Simulation summary

dangling O bond (O bonded to only one Si) near the amorphous SiO2/single-layer MoS2 interface, 1.1 Å into the amorphous SiO2 from interface 2, total charge 0, reaction: O-H + H′2 → O-H′ + HH′ / HSE06+D3(BJ) (remark: one path at one site in one model; this method missed its lab check) / initial state (IS) energy with the noninteracting neutral passivated defect and H2 gas molecule as the reference -0.16 eV / E_TS − [E(neutral passivated site) + E(H2, gas)] 2.87 eV / E_FS relative to isolated neutral passivated site + H2(g) -0.14 eV
threefold-coordinated Ga atom with one dangling bond and three N neighbours, near the interface between SiO2 and the polar faces of GaN, 0.7 Å into the GaN from interface 1, the Ga face, (0001), of GaN against SiO2, total charge 0, reaction: among the atoms of Ga-H + H′2, a step that breaks Ga-O, Ga-H and H-H and forms Ga-H and H-H / DFT-HSE06 (remark: one path at one site in one model; not checked against measurements) / initial state (IS) energy with the noninteracting neutral passivated defect and H2 gas molecule as the reference 0.06 eV